First-principles data

MgGeTeO6 (space group P4_2nm, #102) by r²SCAN, under hydrostatic pressure → bulk modulus B under hydrostatic conditions 196 GPa
La2CdGe3 (space group Fmmm, #69) by r²SCAN → bulk modulus B under hydrostatic conditions 66 GPa, highest Γ-point phonon frequency without LO–TO splitting 232 cm^-1